Calculated properties

formula & symmetry & case & theory & remark & result \\
\hline
LaPd$_{2}$Al$_{3}$ & P6/mmm, hexagonal & - & r²SCAN & - & density of states within about 0.2 eV of the Fermi level 0.431 states/eV per atom \\
Au2 Mo1 O6 Ti1 & P4/mmm & - & PBEsol+U & doubtful & density of states within about 0.2 eV of the Fermi level 0.222 states/eV per atom \\
kappa-Co3AlC & Pm-3m & - & r²SCAN & doubtful: the average over energy may be far from the value at the Fermi level itself, and can even change the other way & density of states within about 0.2 eV of the Fermi level 0.523 states/eV per atom \\
LiCaCuAl & F$\bar{4}$3m, cubic & - & GGA-PBE & - & density of states within about 0.2 eV of the Fermi level 0.617 states/eV per atom; mean Fermi velocity 4.209 10⁵ m/s \\
CuTe & - & sheet & LDA (VWN) & - & density of states within about 0.2 eV of the Fermi level 0.320 states/eV per atom \\
CoNi2Si6 & Immm & +2% uniaxial strain along [010], other dimensions held & r²SCAN & - & density of states within about 0.2 eV of the Fermi level 0.131 states/eV per atom; energy relative to the unstrained cell 3.634 meV/atom; uniaxial stress, positive in tension 4.631 GPa \\
Sc$_{2}$Ta$_{2}$GaAs & F222, orthorhombic & -0.8% biaxial strain in the (010) plane & GGA-PBE & doubtful & density of states within about 0.2 eV of the Fermi level 0.376 states/eV per atom \\
cubic Laves phase LuAl$_{2}$ & Fd$\bar{3}$m, cubic & - & WC & - & density of states within about 0.2 eV of the Fermi level 0.615 states/eV per atom \\
TaMo$_{3}$N$_{4}$ & P2/m, monoclinic & +0.75% uniaxial strain along [001] & r²SCAN & - & density of states within about 0.2 eV of the Fermi level 0.472 states/eV per atom; energy relative to the unstrained cell 1.223 meV/atom; uniaxial stress, positive in tension 5.149 GPa \\
TaVW$_{2}$ & Pmmm, orthorhombic & on the lattice of TaTiW2 & SCAN & - & density of states within about 0.2 eV of the Fermi level 0.866 states/eV per atom; mean Fermi velocity 5.244 10⁵ m/s \\
MoW$_{2}$NbC$_{4}$ & Pmm2, orthorhombic & at 5 GPa & DFT-LDA & - & density of states within about 0.2 eV of the Fermi level 0.349 states/eV per atom \\
NbPtS2Se2 & - & sheet & GGA-PBEsol & - & density of states within about 0.2 eV of the Fermi level 0.511 states/eV per atom \\
ordered Hg$_{0.75}$Cd$_{0.25}$S$_{0.5}$Te$_{0.5}$ & P4/mmm, tetragonal & - & SCAN & - & density of states within about 0.2 eV of the Fermi level 0.488 states/eV per atom \\
HfNbCN & P4/mmm & - & r²SCAN & - & density of states within about 0.2 eV of the Fermi level 0.351 states/eV per atom; mean Fermi velocity 8.032 10⁵ m/s \\
TiReS$_{4}$ & P$\bar{6}$m2, hexagonal & at 2 GPa & LDA (VWN) & - & density of states within about 0.2 eV of the Fermi level 0.735 states/eV per atom \\
TaW$_{2}$CN$_{2}$ & Amm2, orthorhombic & on the lattice of VW2CN2 & r²SCAN & - & density of states within about 0.2 eV of the Fermi level 0.311 states/eV per atom \\